First-principles data

Within GFN1-xTB (tight binding), open-framework elemental silicon (Si24) (space group #63) (+1.12% [010]/[001] shear strain) (remark: without LO-TO splitting) is found to have a maximum zone-center phonon frequency (no LO-TO splitting) of 478 1/cm. In experiments on unstrained Si (Fd-3m), the highest zone-centre phonon is 520 cm⁻¹ (Raman scattering).

cubic perovskite caesium calcium chloride (space group #221) was studied in DFT-PBEsol, where its frequency of the lowest Γ-point optical mode (negative values denote imaginary frequencies) equals 45.35 1/cm.